r2SCAN ΔSCF run on amorphous InGaZnO4 of low density (4.75 g/cm³), In atom (neighbours O at 2.04, 2.07, 2.14, 2.16 and 2.23 Å; nearest metal Ga at 2.98 Å), defect-free, quenched sample 8 (remark: not checked against measurements; a learned potential made the glass) finished: In 3d chemical shift in binding energy, referenced to the average of all In sites in the defect-free film = -0.14 eV